First-principles data

r2SCAN predicts that orthorhombic CsCoO2 (space group Cmcm) has a magnetization M of 0.00 μ_B/atom. r2SCAN+rVV10 gives monoclinic Hf2Br6Cl (space group C2) a calculated band gap of 1.21 eV. r2SCAN gives monoclinic KCuFeF6 (space group P2_1/c) a cell volume per atom of 13.8 A^3/atom. r2SCAN predicts that tetragonal Na4CoO4 (space group P-42_1c) has a density of 3.09 g/cm3, an E_hull (compound itself excluded from the hull) of 43 meV/atom and an atomization energy per atom of 3.74 eV/atom. When Na4CoO4 (triclinic, P-1) is measured, the density is 2.87 g/cm³ (directly measured, not X-ray density).